Within r²SCAN, Ba2Cu2HfS5 in C2/m is found to have a lattice constant a of 13.67 Å, a b-axis length of 3.940 Å and a lattice parameter c of 9.187 Å.
A substitutional vanadium impurity at the molybdenum site in sodium hexachloromolybdate(III) (Na3MoCl6) in P-31c (1 in 4) was studied in r²SCAN, where its lattice constant a equals 6.838 Å, its lattice parameter c equals 12.24 Å, its mean distance between the dopant and its 6 nearest neighbours equals 2.402 Å and its ΔV/V (per-atom volumes) equals -0.646 %.
A substitutional lithium impurity at the vanadium site (Li_V) in zircon-type scandium vanadate in I4_1/amd (1 in 8) was studied in HSE06, where its lattice constant a equals 6.775 Å, its lattice parameter c equals 6.185 Å, its mean distance between the dopant and its 4 nearest neighbours equals 1.879 Å and its ΔV/V (per-atom volumes) equals 1.410 %.
Within r²SCAN, AgGa2Al3 in C2/m is found to have a lattice constant a of 4.951 Å, a b-axis length of 8.586 Å, a lattice parameter c of 9.411 Å, a density ρ of 5.521 g cm⁻³, an average distance from each atom to its closest neighbor of 2.823 Å and a conventional unit cell angle β of 99.20 °.